Crystal, Case, Theory, Remark, "O 1s binding energy shift without final-state effects, relative to the O average in the defect-free film [eV]", Initial-state O 1s core-level binding energy shift relative to the same atom in the defect-free structure [eV]
amorphous 5:1:3 indium-gallium-zinc oxide, "O atom (bonded to 3 In and 1 Zn; 3.20 Å from the defect) at an O vacancy (charge 0; the missing O was bonded to 2 In and 2 Zn; nearest metals Zn at 1.5 Å, In at 1.9 Å, In at 2.0 Å, Zn at 2.9 Å and Zn at 3.5 Å)", DFT (r2SCAN), not checked against measurements; a learned potential made the glass; the structure isn't a minimum in HSE06; with the core hole its sign may differ, 0.05, -0.05